First-principles data

monoclinic ordered Sn₀.₂Si₀.₃Ge₀.₅ (space group No. 8) by PBE -> unit-cell parameter a 7.157 Å, lattice parameter b 4.133 Å, lattice parameter c 17.11 Å